Calculated properties

formula	symmetry	system	theory	remark	result
α-Al2O3	R-3c	F on O's site, charge 0, spin 1/2, about C2 symmetry, nucleus: O with 4 Al at 1.87 to 1.99 Å, 1.89 Å from the atom with the most spin, mean of 2 alike	HSE06 hybrid DFT	this charge is never the stable one	p-orbital spin population in the atom's PAW sphere 0.010 electrons
methylated amorphous SiO2 (a model of SiOCH), with 2.8 Si-CH3 and 1.4 OH per nm²	-	reaction O-H* + Ru(cymene)(chd) → O-Ru(chd)(cymene·H)* (Ru(cymene)(chd) = (1,3-cyclohexadiene)(p-cymene)ruthenium) at a full inhibitor layer of (dimethylamino)trimethylsilane (bound by SiMe3(NMe2) + H* → SiC3H9* + C2H7N; 0.7 per nm²), 1.45 nm² cell, gas at 10 Pa	transition-state theory on optB88-vdW//r²SCAN+rVV10	not checked against measurements; an unconfirmed saddle; one patch of a glass that a learned potential made; the product can fall back, so it assumes a further step that takes 1 s; the slab may have a lower form; with estimated vibrations	log10(net TOF / s⁻¹) at 150 °C, without competing reactions -19.3; log10(net TOF / s⁻¹) at 250 °C, without competing reactions -18.7; log10(net TOF / s⁻¹) at 350 °C, without competing reactions -18.3
free-standing HfO₂ slab (parent phase: polar orthorhombic Pca21, orientation: (011), cation layers: 8)	-	polarization axis c, -3% applied biaxial strain, adsorbate-free	HSE06 on r²SCAN+rVV10 geometries	not checked against measurements; it may have no barrier to the lower form; only metastable	vacuum level (VL) offset of the +P face with respect to the −P face -1.67 eV
isolated neutral Li–Xe atom pair	-	lowest electronic state found, unrestricted calculation	scalar-relativistic r²SCAN	-	⟨S²⟩(R = 1.4 Å) 0.75; ⟨S²⟩(R = 1.5 Å) 0.75; ⟨S²⟩(R = 1.6 Å) 0.75; ⟨S²⟩(R = 1.8 Å) 0.75; ⟨S²⟩(R = 2 Å) 0.75; ⟨S²⟩(R = 2.2 Å) 0.75
the reaction Zn(C2H5)2* → Zn(C2H5)* + C2H5* on Mo(110) precovered with 10.7 F per nm²	-	1.12 nm² cell	RPBE//rev-vdW-DF2	the layer has a lower arrangement that the search missed; the layer rearranges into a higher form than its reference, and a lower one may exist; no saddle, as the path falls straight to the products	highest energy on the proposed pathway, relative to the vapour-phase reactant 0.16 eV
4H-SiC	P6₃mc	point defect Be_{Si}, lowest-energy configuration for each charge state	r2SCAN meta-GGA	not checked against measurements	relaxation volume at charge -2, Fermi level at the top of the valence band -0.6 Å^3; relaxation volume for q = -2, EF at the CBM -1.3 Å^3; slope of defect formation energy vs. (001) biaxial tensile strain, charge state -2, Fermi level at VBM 80 meV/%; strain sensitivity of the charged-state formation energy at the VBM, q = -2, uniaxial tensile stress along [100], signed per unit tensile strain 32 meV/%
MoCl adsorbed on Si-terminated tetragonal MoSi2(112)	-	-	optB88-vdW//rev-vdW-DF2	the same calculation in rev-vdW-DF2 missed its lab check	ΔEf (vs. Mo(s), HCl(g), H₂(g)) -1.48 eV
wz-AlN:Ca,Zr with 8.33% Ca and 8.33% Zr as percentages of all cation sites	-	(0001) film, equibiaxial strain -3%, one SQS realization (Al₄₀Ca₄Zr₄N₄₈), single polarization domain	r²SCAN+rVV10	-	clamped-ion piezoelectric coefficient e33 -0.64 C m⁻²; ion-relaxation contribution to e33 1.70 C m⁻²; elastic constant C33 without internal-strain relaxation 468 GPa
Ru(0001), with a quarter layer of O in hcp hollows (2×2)	-	reaction RuCp2 → C10H9Ru* + H* (by C-H scission, on the surface's metal atoms; RuCp2 = bis(cyclopentadienyl)ruthenium), 1.01 nm² cell, gas at 10 Pa	transition-state theory on optB88-vdW//r²SCAN+rVV10	r2SCAN+rVV10 missed its lab check on sticking probabilities	Arrhenius parameter Ea for the rate constant from the adsorbed state at 250 °C 0.30 eV; lg(k/s⁻¹) for the reaction starting from the adsorbed state, 250 °C 10.1; base-10 logarithm of the reverse rate coefficient in s⁻¹ at 250 °C 10.3; log10 γ (γ = reaction probability per collision) at 250 °C 0.0
EtSH adsorbed on bare β-Si3N4(0001)	-	coverage 0.67 per nm², intact	r²SCAN+rVV10	not checked against measurements; the surface is metastable, as it has a lower form; at best metastable, as a reacted form is lower in r2SCAN+rVV10	energy of adsorption, negative when adsorption is favorable -1.96 eV
Cu	Fm-3m	In solute atom at the (111) surface, In adatom at an fcc hollow site on the terrace, unreconstructed vicinal (557) surface, A-type steps, terrace width 12.4 Å, one In per 7.6 Å of step length	DFT (PBEsol)	-	height h above the ideal (unrelaxed) terrace 2.17 Å; minimum In-Cu distance 2.66 Å
nitrided 4H-SiC(11-20)/SiO₂ stack	-	Si atom (bonded to 4 C at 1.88 to 1.90 Å; 6.8 Å into the 4H-SiC from the interface) in a stack	HSE06 ΔSCF	atoms' shifts narrowly missed their lab check; one small model of the interface; the frozen core made Si's shifts 12% too large in test molecules	silicon 2p binding energy minus its average over the interior of the 4H-SiC -0.01 eV
CdTe	F-43m	slip by 1/2[1-10] on the (111) plane, shuffle-set slip	r2SCAN meta-GGA	not checked against measurements	unstable stacking energy, atoms relaxed laterally as well as along the fault normal 407 mJ/m²; normalized displacement at the GSFE curve maximum, with sideways relaxation also allowed 0.5
amorphous Ga-Zn oxide (Ga:Zn = 1:2)	-	O atom (neighbours Ga at 1.87 Å (which has 4 O), Zn at 1.97 Å (4 O), Zn at 2.02 Å (4 O), Zn at 2.05 Å (4 O); 3.07 Å from the defect) at an O vacancy holding one H (charge +1; as H on metal; the missing O was bonded to 4 Zn; nearest metals Zn at 1.8 Å, Zn at 2.0 Å, Zn at 2.5 Å, Zn at 3.0 Å and Ga at 3.0 Å)	HSE06 on r²SCAN geometries	such values missed their lab check; a learned potential made the glass	C_Q (e²qQ/h) of ¹⁷O 2.06 MHz; asymmetry ηQ of the quadrupole coupling tensor 0.25
single W atom on freestanding monolayer 1H-MoS₂ with a V_Mo defect	-	relaxed adsorbed position, 80 atoms per periodic cell of the sheet	HSE06+rVV10 on r²SCAN+rVV10 geometries	-	absolute HOMO level on the vacuum scale, atom side -6.44 eV; lowest unoccupied molecular orbital (LUMO) energy with respect to the vacuum on the atom's side of the sheet -4.27 eV
gas-phase dissociation AlH2(hmds) → AlH(hmds) + H	-	hmds: bis(trimethylsilyl)amido	ωB97M-V//ωB97X-D3(BJ)	not checked against measurements	BDE(0 K) 3.67 eV
amorphous indium gallium zinc oxide with an atomic ratio of In:Ga:Zn = 3:1:2	-	Ga atom (bonded to 4 O; 2.79 Å from the defect) at an O vacancy holding two H (charge 0; as two H on metals; the missing O was bonded to 2 In, 1 Ga and 1 Zn; nearest metals In at 2.1 Å, In at 2.1 Å, Ga at 2.3 Å, Zn at 2.8 Å and Ga at 3.3 Å)	r2SCAN meta-GGA	such values missed their lab check; a learned potential made the glass; includes a lasting rearrangement of the glass	nuclear quadrupole coupling constant C_Q of ⁷¹Ga -19.2 MHz; asymmetry ηQ of the quadrupole coupling tensor 0.71
amorphous indium gallium zinc oxide with an atomic ratio of In:Ga:Zn = 1:4:1	-	Ga atom (bonded to 4 O at 1.83 to 1.87 Å) (the highest in coupling of 4 such), melt-quench model no. 1, without defects	r²SCAN with semicore states	such values missed their lab check; a learned potential made the glass	nuclear quadrupole coupling constant C_Q of ⁷¹Ga 21.7 MHz
a-InZnO (In:Zn = 1:2)	-	H atom (neighbours Zn at 1.79 Å (which has 4 O), Zn at 1.97 Å (4 O), In at 2.18 Å (5 O); nearest O at 2.37 and 2.52 Å) at interstitial H (charge 0; as H on metal; nearest metals Zn at 1.8 Å, Zn at 2.0 Å, In at 2.2 Å, Zn at 3.1 Å and Zn at 3.1 Å)	r2SCAN meta-GGA	a learned potential made the glass; the structure isn't a minimum in HSE06; this form is never the stable one in HSE06	s-like net spin within the atom's PAW radius 0.156 electrons
3-layer stack of BN in Ab Ba Ab stacking	-	stacking listed bottom to top, anions in uppercase	optB86b-vdW	not checked against measurements	VBM energy with the top-side vacuum level set to zero -5.993 eV; vacuum-aligned CBM (top-side vacuum reference) -1.672 eV
gas-phase dissociative ionization e⁻ + SeH(NEtMe) → SeH⁺ + NEtMe + 2 e⁻	-	-	ωB97M-V//ωB97X-D3(BJ)	not checked against measurements	thermodynamic threshold energy at 0 K 11.73 eV
N_O defect in amorphous InGaZnO₄ with a low mass density of 4.75 g cm⁻³	-	parent site O, CN = 3: Ga (1.82 Å), In (2.07 Å), In (2.17 Å)	HSE06 (relaxed in HSE06)	a learned potential made the glass; not checked against measurements, and a related check on crystals missed; the RPA puts such levels lower in energy; one site in one model	(+1/-1) transition level below the conduction band 1.07 eV
reaction GeF₂Br(g) → GeFBr(g) + F(g)	-	-	ωB97M-V//ωB97X-D3(BJ)	not checked against measurements	BDE(0 K) 3.06 eV
Sc segregated to the Σ11 (113)[1-10] symmetric tilt GB in face-centred cubic Ir	-	solute in place of Ir, solute density per area 2.72 nm⁻²	LAK + Landauer transport	the same calculation in r2SCAN missed its lab check on pure metals' clean boundaries; may not be converged	solute contribution to the specific grain boundary resistance 0.267 fΩ m²; ASR (area-specific resistance) 0.566 fΩ m²; mean electron reflectance 53.2 %; Landauer conductance per unit cross-sectional area 0.9397 ×10¹⁵ S/m²
Si substituting for Al at the coincidence interface of Al-terminated θ-CuAl2(001) with TiN(001)	-	solute on an Al site, 1.7 Å from the interface, 0.72 nm²/solute, 1:4 matched surface cells, rotated 0°, TiN strained by 0.3%/0.3%	r2SCAN meta-GGA	not checked against measurements; an idealized interface, with no sites tried inside the TiN; the solute relaxes over 1 Å off that site	segregation energy relative to a substitutional site in bulk CuAl₂ (negative = favorable segregation) -0.01 eV
hydrogenated amorphous silicon carbonitride (SiCN:H) with 21% H (modelled as Si46N32C26H28)	-	one Ar atom, at one cell's lowest site, centred 2.35 Å from the nearest atom of the undisturbed glass, closest contact Ar to H 2.39 Å	rev-vdW-DF2 on r²SCAN+rVV10 geometries	not checked against measurements; the glass is a bond-switching model	incorporation energy E_inc (free-gas reference, negative means bound) -0.24 eV
SiHI₃* → SiI₃* + H* on Ru/Si-terminated RuSi(110) with the CsCl structure	-	-	harmonic transition-state theory on rev-vdW-DF2	this method missed its lab check on barriers; the path may rise further; it probably has a faster way to split; only an estimate, as no saddle converged	log10 of the forward rate constant in s⁻¹ at 200 °C 11.1; log10 of the forward rate constant in s⁻¹ at 300 °C 11.4; log10 of the forward rate constant in s⁻¹ at 400 °C 11.6; log10(k_rev/s⁻¹) at 300 °C, per site at unit coverages -2.5; log10 of the reactive sticking coefficient at 300 °C 0.0
gas-phase reaction IrCp(CO)2 → Ir(CO)2 + Cp	-	-	rev-vdW-DF2//PBE0-D3(BJ)	not checked against measurements; spin-orbit coupling is treated only roughly	enthalpy change for the reaction at 298 K 388.9 kJ/mol
Ge-doped 4H-SiC (P6₃mc, 3.0×10²¹ cm⁻³, 6.25% of C sites substituted)	-	neutral dopant in a periodic supercell, hexagonal site with 4 Si neighbors, undoped r2SCAN lattice parameters, 3m site symmetry, without SOC	LAK on r²SCAN geometries	not checked against measurements	theoretical EC − EV of the undoped host 3.008 eV
gas-phase reaction AsH2(tBu) → As(tBu) + H2	-	-	ωB97M-V//PBE0-D3(BJ)	not checked against measurements	ΔH(298 K) of reaction 164.3 kJ/mol; Gibbs free energy of reaction at 298 K and 1 bar 129 kJ/mol; Gibbs free energy of reaction at 500 K and 1 bar 104 kJ/mol; Gibbs free energy of reaction at 700 K and 1 bar 79 kJ/mol
reaction Nb(CH3)3Cl2(g) + 19/2 SiHCl3(g) → NbSi2(s) + 3 SiCl3CH3(g) + 9/2 SiCl4(g) + 3 H2(g) + 7/2 HCl(g)	-	-	rev-vdW-DF2	this method missed its lab check, putting depositions too far uphill	ΔE_rxn (electronic) -1.66 eV; reaction Gibbs energy at 200 °C with all gaseous species at partial pressures of 1 bar -3.00 eV; reaction Gibbs energy at 300 °C with all gaseous species at partial pressures of 1 bar -3.26 eV; reaction Gibbs energy at 400 °C with all gaseous species at partial pressures of 1 bar -3.52 eV
gas-phase reaction Ge(SiH3)Cl3 → GeCl3 + SiH3	-	-	PBE0-D3(BJ)	-	bond dissociation enthalpy at 298 K 285.3 kJ/mol; ΔrS(298 K, 1 bar) 164 J/(mol K)